First-principles data

Calculations on the IrBiS(100) surface (Pca21) (6.1 Å film) with GGA-PBEsol yield an ionisation energy of 4.46 eV.
Calculations on the KHfO3(001) surface (C2/c) (8.3 Å film) with rMS-RPBEl yield an ionisation energy of 5.10 eV.